With BSE on r2SCAN, we obtain for F6H3N (R3) a linear dichroism at the N 1s absorption edge of 11.937 Mb and an energy of the first N K-edge peak below the conduction band minimum (BSE) of 9.5 eV.